DFT results

A surface Hf atom (bonded to 6 O, and to N of the adsorbate; 1.5 Å below the adsorbate-free surface's top heavy atom; one of 2 alike) beside the adsorbed product of the step O-H* + Ta(NtBu)(NEt2)3 → O-Ta(NtBu)(NEt2)2* + HNEt2 on hydroxyl-covered monoclinic HfO<sub>2</sub>(-111) with OH densities of 2.3 nm⁻² (terminal) and 2.3 nm⁻² (bridging) (adsorbate coverage of 0.76 per nm²) was studied in PBEsol ΔSCF on r2SCAN+rVV10 geometries (remark: its lab check passed, but had no case like this; its calibration, in a metal, may not carry over; the product may have lower forms; less sure for a transition metal in a compound), where its E<sub>B</sub>(Hf 4f7/2) (adsorbate-free surface E<sub>vac</sub> = 0, calibrated to one experimental line) equals 20.84 eV.